Computed values

When Lu4PdGa12 in Im-3m is calculated with DFT (r2SCAN), the average volume of lutetium atoms by Bader partitioning is 15.1 Å3, the average volume of palladium atoms by Bader partitioning is 20.1 Å3 and the average volume of gallium atoms by Bader partitioning is 18.5 Å3.